| Crystal | Case | Method | Remark | Adsorption energy prior to reaction (negative values indicate binding) [eV] | Reaction energy from separated reactants to separated products [eV] | E_rxn at the preferred site among those considered (non-interacting reactants to non-interacting products) [eV] | E(adsorbed products before desorption) − E(separated reactants) [eV] | Desorption energy of the gaseous byproduct [eV] |
|---|---|---|---|---|---|---|---|---|
| OH-terminated α-cristobalite SiO2(101) with 4.9 OH nm⁻² as single silanols | reaction O-H* + Ti(OEt)4 → O-Ti(OEt)3* + EtOH (first ligand exchange), simulation box cross-sectional area: 1.63 nm2 | RPBE//r²SCAN+rVV10 | not checked against measurements | 0.05 | 0.04 | -0.06 | 0.24 | -0.20 |